ordered Si₀.₅Ge₂.₅N₄ [Pm], -0.75% biaxial strain in the (010) plane | DFT-LDA | electron effective mass: 0.32 m_e
InAlN2 [R3m] | PET-MAD-S 1.6 (machine-learned potential) | volume: 12.9 Å³/atom
MgCu₂O₃ [Cmc2₁] | GGA-PBEsol | formation energy: -1.19 eV/atom
Ti2MnOs [Fm-3m], at 6 GPa | revPBE | magnetic moment: 0.10 μB/atom